Computed values

Ti2WMoS8 [Pmm2, no. 25]; hybrid DFT (HSE06) (remark: doubtful: it includes the strain energy of another functional's geometry); ΔH_f: -1.07 eV/atom
Cd5Hg2STe6 [Cm, no. 8], +2.4% (001) biaxial strain, out-of-plane dimension fixed; GW (G₀W₀@r²SCAN); calculated E_g (direct): 0.813 eV
InN, +1.5% (0001) biaxial strain; DFT (PBEsol); strain-induced change in total energy: 5.050 meV atom⁻¹; ⟨σ_∥⟩ (tension positive): 3.571 GPa
HfNbPtS6 [P3m1, no. 156], -1.5% (0001) biaxial strain; HSE06+D3(BJ); calculated bandgap energy: 0.00 eV